## anti-Ruddlesden–Popper Ca4As2O
RPA on RPBE's orbitals, for r²SCAN's lowest face results
γ_RPA: 0.71 J/m2

## Zn2GeO4 (space group R-3)
derived from HSE06, and from the study of doping limits (r²SCAN, against HSE06's band edges) results
energy difference between the n-type and p-type doping limits: 3.52 eV

## triclinic Cd4AuAl(BF4)4F12 (space group P-1, triclinic)
HSE06 results
calculated Eg^dir: 3.35 eV
calculated band gap in the presence of spin-orbit coupling: 3.39 eV

## orthorhombic HfMoCo2Si2 (space group Pmc2_1, orthorhombic)
r²SCAN+rVV10 results
shear modulus of elasticity: 132 GPa
modulus of elasticity: 332 GPa

## monoclinic Zr7NbNi8BAs7 (space group Pm, monoclinic)
PBEsol results
shear modulus of elasticity: 86 GPa
modulus of elasticity: 222 GPa

## triclinic Rb4Nb4SbO6(B2O5)3(BO3) (space group P1, triclinic), (100) surface, another cut of the same face
r2SCAN results
specific surface energy: 0.30 J/m2

## orthorhombic CaAlSnN3 (space group Pmc2_1, orthorhombic)
the study of doping limits (r²SCAN, against HSE06's band edges) results
p-type doping limit relative to the valence band maximum: 1.24 eV
n-type doping limit below the CBM: 0.83 eV
lower of the n-type and p-type doping limits: 0.83 eV

## monoclinic NiV2F12 (space group P2_1, monoclinic)
r²SCAN+U+rVV10 results
energy cost of exfoliation per unit area (ΔE_exf): 13.8 meV/Å^2

## HgCd2TeSe2 (space group Cc)
r²SCAN+rVV10 results
mass density: 6.46 g/cm^3
formation energy with respect to competing phases: 34 meV atom⁻¹
E_coh: 2.39 eV/atom

## Ba3Sn2RuO9 (space group P4/mmm)
r2SCAN results
heat of formation: -2.30 eV/atom

## trigonal NiPtSi3 (space group P-3m1, trigonal), (0001) surface
r2SCAN results
molecular H2S adsorption energy (DFT, r2SCAN): -0.28 eV

## Cd2Hf3S8 (space group P4332), (100) surface, slab: large
r²SCAN+rVV10 results
CO adsorption energy E_ads from the exchange-correlation functional used in this trial: -0.79 eV

## orthorhombic K2PdSb2 (space group Cmcm, orthorhombic), H_i
r²SCAN, against HSE06's band edges results
donor depth below Ec: 0.26 eV
acceptor level position above Ev: 0.94 eV
deepest defect transition level, from the nearer of the VBM and CBM: 0.26 eV
defect formation energy of the +1 hydrogen interstitial at the valence band edge with respect to gaseous H2: 0.41 eV

## Tl3VO4 (space group I-42m)
r2SCAN results
mass density: 7.21 g/cm^3
formation energy with respect to competing phases: 90 meV atom⁻¹
E_coh: 4.37 eV/atom

## Ti4Al3Si (space group Pmma)
r2SCAN results
mean energy for a set of vacant lattice sites: 1.33 eV

## orthorhombic RbNaAgSeCl (space group Cmc2_1, orthorhombic)
optB86b-vdW results
total magnetic moment per atom: 0.00 Bohr magnetons per atom

## orthorhombic WRe5Ga6Si6 (space group Cmm2, orthorhombic)
r2SCAN results
bulk modulus B0: 217 GPa

## rhombohedral BaTa2O3(PO4)2 (space group R-3m, rhombohedral)
HSE06 results
calculated band gap Eg: 4.35 eV

## tetragonal ZnAl2GeP4 (space group I-4, tetragonal)
r2SCAN results
total magnetic moment per atom: 0.00 Bohr magnetons per atom

## hexagonal Sc4SiN3 (space group P6_3/mmc, hexagonal), (10-10) surface
r²SCAN+rVV10 results
specific surface energy: 1.72 J/m2

## Hg2TiTe4 (space group I-4)
r²SCAN+rVV10 results
bulk modulus B0: 28 GPa

## monoclinic Ca3Lu2O6 (space group C2/m, monoclinic)
HSE06 results
calculated Eg^dir: 5.79 eV

## trigonal GeTe3 (space group P-3m1, trigonal)
r²SCAN+rVV10 results
bulk modulus B0: 56 GPa

## TiPd2CuIn2 (space group P-3m1)
HSE06 results
mean atomic volume: 16.6 A^3/atom